Simulation summary

1. Sr3In2O6 (I4/mmm): r2SCAN with spin–orbit coupling intrinsic carrier conc. (T = 900 K) 8.9e+15 per cm³
2. CuGaS2 (Pmn2_1): HSE06 with spin–orbit coupling intrinsic carrier conc. (T = 600 K) 2e+16 per cm³, intrinsic carrier conc. (T = 900 K) 4e+17 per cm³
3. InAlSb2 (P-4m2): HSE06 with spin–orbit coupling intrinsic carrier conc. (T = 600 K) 5.3e+14 per cm³, intrinsic carrier conc. (T = 900 K) 4.1e+16 per cm³
4. CaCuN (P4_2/mmc): r2SCAN with spin–orbit coupling (remark: The undoped crystal's own electrons and holes change the coefficient by 10 μV/K or more up to 10¹⁹ per cm³ at 600 K and up to 10²⁰ at 900 K, and the second set's often at heavier doping and lower temperature too. Those values, of which some even have their sign reversed, hang on the gap, and on giving electrons and holes the same relaxation time. r2SCAN usually makes a gap too narrow. HSE06 gives these bands a gap of 1.36 eV) intrinsic carrier conc. (T = 300 K) 5.1e+15 per cm³, intrinsic carrier conc. (T = 600 K) 2.3e+18 per cm³, intrinsic carrier conc. (T = 900 K) 2.2e+19 per cm³